DFT results

r2SCAN run on Ni3AuSi6 [R-3m, no. 166], (10-11) surface, top layer half a plane of Ni, then Si, Si, Si, Ni and Au finished: work function = 4.74 eV
r2SCAN run on Zn3Mn3O8 [C2/m, no. 12], (001) surface, top layer Mn, then Zn finished: work function = 2.47 eV
r2SCAN run on BiFeOTe2 [P1], (01-1) surface, ending in Te over Fe finished: work function = 5.03 eV
r2SCAN run on Eu2Rh5B4 [Fmmm, no. 69], (001) surface, top layer 2 B, then Eu finished: work function = 2.39 eV
r2SCAN run on CrGe [P213], (100) surface, ending in Cr over Ge finished: work function = 4.32 eV
r2SCAN run on CrAl2 [Pnma, no. 62], (210) surface, top layer CrAl2, then CrAl2 finished: work function = 4.30 eV
r2SCAN run on Mg3Pt [P63/mmc], (0001) surface, ending in Mg over MgPt finished: work function = 3.36 eV
r2SCAN run on V3GeC [Cmcm, no. 63], (010) surface, top layer 2 V, then V finished: work function = 4.19 eV
r2SCAN+rVV10 run on PrYbSe3 [Cmcm, no. 63], (001) surface, top layer PrSe, then Se finished: work function = 4.72 eV
r2SCAN run on Zr3NiO [Cmcm, no. 63], (021) surface, top layer half a plane of Zr, then O finished: work function = 3.65 eV
r2SCAN run on HoZn3 [Pnma, no. 62], (100) surface, top layer Zn, then Zn finished: work function = 3.70 eV
r2SCAN+rVV10 run on La7GaBi2N2 [I4/mmm, no. 139], (103) surface, top layer half a plane of La, then Bi finished: work function = 3.01 eV
r2SCAN run on B2 ScCu [Pm-3m, no. 221], (110) surface, top layer ScCu, then ScCu finished: work function = 3.60 eV
r2SCAN run on Ti5CN4 [Immm, no. 71], (011) surface, top layer half a plane of Ti, then N, Ti, N, Ti and C finished: work function = 2.38 eV
r2SCAN run on Li3Pd [Fm-3m, no. 225], (100) surface, top layer LiPd, then 2 Li finished: work function = 3.11 eV
r2SCAN run on Ti3Mn2RuSi3 [Amm2], (010) surface, ending in TiRuSi over Mn finished: work function = 4.53 eV
r2SCAN run on Cu2ZrIn [Fm-3m], (100) surface, ending in half a plane of Cu over ZrIn finished: work function = 4.35 eV
r2SCAN run on CaCu2Ge2 [I4/mmm, no. 139], (001) surface, top layer Ge, then 2 Cu finished: work function = 4.60 eV
r2SCAN run on Y4Pd3Si [Pmm2], (001) surface, ending in Y over Pd, Pd, Y, Y and Si finished: work function = 3.01 eV
r2SCAN run on YRh3B2 [P6/mmm, no. 191], (10-10) surface, top layer YRh, then B finished: work function = 4.29 eV
r2SCAN run on MgMoN2 [P63/mmc], (10-11) surface, ending in half a plane of Mg over Mo finished: work function = 3.87 eV
r2SCAN run on LaAu3In4 [P4/mmm, no. 123], (100) surface, top layer LaAuIn2, then Au2In2 finished: work function = 3.94 eV
r2SCAN run on Ti2VAl3 [Cmmm, no. 65], (001) surface, top layer 3 Al, then Ti2V finished: work function = 4.11 eV
r2SCAN run on B1 tantalum monocarbide, (111) surface, top layer half a plane of Ta, then C finished: work function = 3.86 eV [measured: TaC (Fm-3m): work function 3.8 eV]